At the r2SCAN+rVV10 level, Ta2VMnCo2 in C2/m (remark: doubtful) shows a volume of 13.3 Å³/atom. At the DFT (PBEsol) level, La4O4TeS in Cmmm (remark: doubtful) shows a hole mass (harmonic mean over directions) of 0.603 m_e. At the MS0 level, InSnCu4 in F-43m (constrained to the InNbCu4 lattice) shows a density of states within about 0.2 eV of the Fermi level of 0.237 states/eV per atom. According to EAM (force field), Ti3Mo in Immm has a shear modulus (Hill average) of 52.66 GPa, a Young's modulus (Hill average) of 139.6 GPa, a Poisson's ratio (Hill average) of 0.325, a longitudinal speed of sound in a polycrystal of 5.914 km/s, a transverse speed of sound in a polycrystal of 3.011 km/s and an elastic Debye temperature of 389.8 K. In the lab, Ti0.75Mo0.25 (alloy, bcc (β), Im-3m) shows a Debye temperature of 320 K (calorimetric, low-temperature specific heat). At the r2SCAN meta-GGA level, NbZn2 in Immm (constrained to the NbPd2 lattice) shows a density of states within about 0.2 eV of the Fermi level of 0.927 states/eV per atom and a mean Fermi velocity of 3.160 10⁵ m/s. At the DD-r2SCANH level, SrCd2O3 in Immm (constrained to the SrZn2O3 lattice) shows a calculated smallest direct gap of 3.518 eV. At the r2SCAN meta-GGA level, CaF2-type nickel disilicide (biaxial ε∥ = +1.2%, (111) plane) shows a resistivity times mean free path, ρλ (in the basal plane) of 13.34 10⁻¹⁶ Ω m², a resistivity times mean free path, ρλ (along c) of 14.39 10⁻¹⁶ Ω m², an energy relative to the unstrained cell of 3.841 meV/atom and a mean in-plane stress, positive in tension of 3.719 GPa. According to PET-OMAD-S (machine-learned potential), WMoRu3Rh3 in Amm2 (remark: without LO-TO splitting) has a highest zone-center phonon frequency of 255 cm-1.